Computed values

Calculations on an adlayer of NH2 on Mo(321) (1.11 nm² cell) with rev-vdW-DF2 yield a mean formation energy per adsorbate (0.9 per nm², against NH3(g) and H2(g)) of -1.72 eV, a mean formation energy per adsorbate (3.6 per nm², against NH3(g) and H2(g)) of -1.64 eV, a mean formation energy per adsorbate (5.4 per nm², against NH3(g) and H2(g)) of -1.51 eV, a mean formation energy per adsorbate (7.2 per nm², against NH3(g) and H2(g)) of -1.40 eV, a mean formation energy per adsorbate (9.0 per nm², against NH3(g) and H2(g)) of -1.27 eV and a mean formation energy per adsorbate (10.8 per nm², against NH3(g) and H2(g)) of -1.10 eV.